Computed values

- zinc-blende GaAs (F-43m), Te on As's site next to a vacancy of Ga, charge -1, spin 1/2, about Cs symmetry, nucleus: As with 3 Ga at 2.42 to 2.45 Å, 3.68 Å from the atom with the most spin, mean of 2 alike: DD-PBE0 on HSE06 geometries (remark: sensitive to the k-mesh; the isotropic part lacks core polarization) isotropic ⁷⁵As hyperfine coupling a 86.8 MHz, axial ⁷⁵As hyperfine coupling b (A∥ = a + 2b) 16.8 MHz